Computed values

Within DFT-r2SCAN, Cd6S5Se (P3m1) (remark: doubtful: it includes the strain energy of another functional's geometry) is found to have a formation energy from the elements of -0.80 eV per atom. Within SevenNet-0 (machine-learned potential), Pb4S3Se (Imma) is found to have a mean atomic volume of 27.9 Å3/atom. InCdS2Cl (P2/m) was studied in DFT-r2SCAN, where its me* equals 0.22 m_e. TiZr2NbSi8 (Amm2) was studied in PET-OMAD-S (machine-learned potential), where its G_VRH equals 93.44 GPa, its E_VRH equals 228.1 GPa, its Poisson's ratio (Voigt–Reuss–Hill average) equals 0.220, its longitudinal sound velocity vl (polycrystalline) equals 7.245 km s⁻¹, its S-wave velocity of the polycrystalline material equals 4.339 km s⁻¹ and its elastic Debye temperature θD equals 576.0 K.